Q: What does MACE-MPA-0 (machine-learned potential) give for tetragonal In2AlAs2Sb [I-4m2, no. 119]?
A: The incompressibility is 53 GPa.